Calculated properties

formula	functional	relative energy vs. the R3m polymorph [meV atom⁻¹]
4H-SiC	r2SCAN	-0.05